DFT results

formula  space group  system  functional  result
Pb2BO3Br  #150  at 300 K  r2SCAN  90% thermal conductivity accumulation frequency at 100 nm grain size 188 1/cm
M-TaYO4  #15  tantalum-site cobalt (CoTa)  r2SCAN with HSE06 band edges  number of singly occupied orbitals in the +2 charge state 4